First-principles data

compound; space group; case; functional; theoretical direct gap E_g,dir [eV]; lab value
Sn2SSe; Pmn21; -; TPSS; 0.964; -
titanium(IV) oxide; P3221; +1.6% isotropic strain within the (0001) plane; PBE0; 5.667; unstrained TiO2 (anatase, I41/amd): smallest direct gap = 3.5 eV
indium(II) sulfide; -; isolated sheet; HSE06@PBE; 2.857; -
InP; R-3m; at 12 GPa; GLLB-SC; 1.507; InP (zinc blende, F-43m) at ambient pressure: band gap = 1.34 eV (300 K)
Ca2BiNbO6; Pmm2; -; SCAN; 2.161; -
ordered Hf0.25Zr0.25Ti0.5O2; I-4; -2.4% isotropic strain within the (001) plane; mBJ; 4.404; -
ordered NaBr0.75Cl0.25; Pm-3m; at a pressure of 1 GPa; PBEsol; 4.373; -
NaCuH2S2; Pccm; +1% isotropic strain within the (010) plane; PBE; 1.595; -